DFT results

When a (100) slab of zirconium molybdenum boride (ZrMo2B4) (Immm) (7.8 Å film) is calculated with r2SCAN+D3(BJ)-ATM, the DOS within ~0.2 eV of E_F is 0.434 states/eV per atom.

We ran vdW-DF-cx on a (110) slab of Pd3CuZn intermetallic (Cmcm) (7.9 Å film) (remark: doubtful) and found that its DOS within ~0.2 eV of E_F is 0.529 states/eV per atom.

We ran GAM on a slab cut parallel to the (001) plane of PdIn intermetallic (about 10 Å thick, with Sn for the outermost In) (remark: doubtful) and found that its DOS within ~0.2 eV of E_F is 0.374 states/eV per atom.

When the (110) surface of Y4ScAg5 (P4/mmm) (9.9 Å film) is calculated with GGA-PBEsol, the DOS within ~0.2 eV of E_F is 0.971 states/eV per atom.

We ran r²SCAN on the (110) surface of LiTl (Pm-3m) (16.9 Å film) and found that its DOS within ~0.2 eV of E_F is 0.324 states/eV per atom.

When a (0001) slab of Ru2Co5 intermetallic (R-3m) (14.2 Å film) is calculated with r²SCAN, the DOS within ~0.2 eV of E_F is 0.968 states/eV per atom, the spin polarisation of the electronic states near the Fermi level is -17.82 % and the highest spin moment of any atom is 2.039 μ_B.

When a (100) slab of strontium rhodium nickel antimonide (SrRhNiSb2) (P4/nmm) (8.9 Å film) is calculated with GGA-PBEsol, the DOS within ~0.2 eV of E_F is 0.614 states/eV per atom.

We ran HSE on a (100) film of TiPd2Sn (about 8 Å thick ({110} on the underlying tetragonal axes), with Pt for the outermost Pd) and found that its DOS within ~0.2 eV of E_F is 0.654 states/eV per atom.

We ran GGA-PBEsol on the (010) surface of BaPd2Al5 (Immm) (14.6 Å film) and found that its DOS within ~0.2 eV of E_F is 0.462 states/eV per atom.

We ran r²SCAN on SrTaIr intermetallic (P4/nmm) and found that its DOS within ~0.2 eV of E_F is 0.675 states/eV per atom.

We ran GGA-PBEsol on a (100) slab of Hf3Al2 intermetallic (P42/mnm) (11.2 Å film) and found that its DOS within ~0.2 eV of E_F is 1.123 states/eV per atom.

We ran r²SCAN on a (110) slab of In8Sn intermetallic (I4/mmm) (6.8 Å film) (remark: doubtful) and found that its DOS within ~0.2 eV of E_F is 0.350 states/eV per atom.